Computed values

[HSE06] ordered Hf0.5Zr2.5Ru2 [P4/mmm], (110) face, 4.6 Å slab (remark: doubtful: it includes the strain energy of another functional's geometry): surface energy = 1.99 J/m2
[PBEsol] Mn3Nb2Ta [P4/mmm], (110) face, 6.4 Å slab: surface energy = 3.00 J/m2